Calculated properties

Ru1 Ti3 (P4/mmm) | r2SCAN+SOC | ΔH$_f$ -0.39 eV/atom
CuInSn (P4/nmm) | r2SCAN+D3(BJ) (remark: doubtful: it includes the strain energy of another functional's geometry) | ΔH$_f$ 0.00 eV/atom